Computed values

Compound	Symmetry	Case	Functional	Remark	Result
AsCaLi	P-6m2	-	RPA@r2SCAN	-	heat of formation -1.0 eV per atom
Cl6Li2RbY	R-3	at p = 4 GPa	r2SCAN+D3(BJ)-ATM	without LO-TO splitting	top zone-centre optical mode 363 cm-1